Computed values

Compound & System & Functional & Remark & Average length of the bonds to gadolinium [Å] & Minimum bond length around Gd [Å] & Gd effective coordination number & Maximum Gd displacement from the ideal position [Å] & Average length of the bonds to barium [Å] & Minimum bond length around Ba [Å] \\
\hline
perovskite BaZrO₃ with 2 substitutional Gd_Ba and 1 V_Ba in 8 formula units & energetically preferred among the configurations studied, mechanically free, space group No. 25 (Pmm2) & r2SCAN+rVV10 & not checked against measurements & 2.432 & 2.316 & 6.7 & 0.68 & 2.851 & 2.638 \\